Simulation summary

A C atom (in a molecule with no bond to the surface; bonded to 3 F and C; one of 2 alike) of intact adsorbed hexafluoroacetylacetone (enol) on amorphous SiO2 with 4.1 OH per nm² (coverage 0.69 per nm²) was studied in r2SCAN ΔSCF on r2SCAN+rVV10 geometries (remark: not checked against measurements; one small patch, and a learned potential made the glass; the surface is metastable, as it has a lower form), where its C 1s chemical shift relative to C bonded to 3 F and C in gas-phase Hhfac, mean of 2 such atoms equals -0.53 eV, its initial-state part of the C 1s shift (relative to C bonded to 3 F and C in gaseous Hhfac, a mean over 2 such atoms) equals 0.04 eV and its final-state (screening) part of the C 1s shift (relative to C bonded to 3 F and C in gaseous Hhfac, a mean over 2 such atoms) equals -0.57 eV.
O diffusion from a deeper to a shallower site at Co/Si-terminated CoSi2(110) (O_sub → O_ads between lowest-energy sites, starting depth ≤ 2.15 Å, weakest-bound of 8 adatoms per cell (9.9 nm⁻²), the rest coadsorbed) was studied in rev-vdW-DF2 (remark: not checked against measurements; metastable, as a structure with a displaced host atom lies lower; a lower minimum on the inner side makes the barrier from there higher; the saddle leads to a state with a displaced host atom; not the effective barrier, as the route passes a lower minimum that would trap the atom), where its transition-state energy relative to the initial state, excluding zero-point energy equals 0.91 eV.
The complex formed by O-site F and Hf-site Y in hafnium silicate in I41/amd (charge 0, atom: O with 1 Si at 1.61 Å, 1 Hf at 2.18 Å and 1 Y at 2.21 Å, 2.2 Å from the defect) was studied in HSE06 ΔSCF on r2SCAN geometries (remark: such values missed their lab check), where its O 1s BE shift vs. pristine crystal equals -0.38 eV.
a shorted metal-insulator-metal capacitor with IrAl(110) electrodes and a wurtzite ZnO(0001) dielectric (8-cation-layer film, IrAl electrodes (CsCl structure) strained to the film's lattice, monodomain, sharp interfaces) was studied in r2SCAN+rVV10 (remark: not checked against measurements; the electrode is strained by up to 6.5%; an electrode reconstructed; a band edge is near the Fermi level in r2SCAN+rVV10, so carriers may spill into the film), where its polarization along the film normal for the mid-film geometry at zero electric field, with respect to the layered hexagonal structure equals 86.1 μC/cm2 and its electric flux density at the center of the film equals 87.0 μC/cm2.